HSE06//r2SCAN+rVV10 gives α-quartz SiO2(10-10) with 7.6 vicinal silanols per nm², after replacing 2.3 OH per nm² by F (cell area 1.31 nm²) an Ev of the slab's upper half relative to E_vac of -9.27 eV and a conduction band minimum of the slab's upper half relative to vacuum of -1.33 eV. HSE06 at r2SCAN's lattice gives the N_{O} defect in hafnium oxide (HfO₂) (No. 29) (charge +3, at a 3-fold site of O, C1 symmetry, local vibrational mode: the 2nd highest of 2, an asymmetric O-N-Hf stretch) (remark: its lab check passed, but had no case like this; may lie within the host's longitudinal optical band) a wave number within the harmonic approximation of 908 cm⁻¹.